* 2H-WS2 [P63/mmc], Mg on W's site: DD-RSH-CAM nearest-neighbor Mg-S distance (charge state 0) 2.47 Å, magnitude of the Mg displacement from its lattice site for defect charge 0 0.02 Å, nearest-neighbor Mg-S distance (charge state -1) 2.47 Å, magnitude of the Mg displacement from its lattice site for defect charge -1 0.03 Å